Task: estimate the PET-OMat-S (machine-learned potential) result for GaSc₂Si₂ (P4/mbm, No. 127).
Answer: K_0 89 GPa

Q: What does DFT-PBEsol give for Co₂LiNaO₄ (R3̄m, No. 166) (1 + 1 superlattice)?
A: The K_0 is 155 GPa.

Task: estimate the MACE-MPA-0 (machine-learned potential) result for CdB₂SiO₆ (R3̄, No. 148).
Answer: K_0 160 GPa

Task: estimate the DFT-PBEsol result for AgIrSc₂ (P4/mmm, No. 123).
Answer: K_0 135 GPa